DFT results

According to r2SCAN+rVV10, Al2Te2Se in Cc has a magnetic moment of 0.00 μB per atom.
At the r2SCAN+rVV10 level, Cd$_5$Te$_4$S in R3m shows a magnetic moment of 0.00 μB per atom.